DFT results

Task: estimate the r2SCAN+rVV10 result for YB₄(100) [P4/mbm] on HfGeTe₄(010) [Cmc2₁].
Answer: shortest film–substrate distance 2.21 Å and interfacial dipole shift -0.51 eV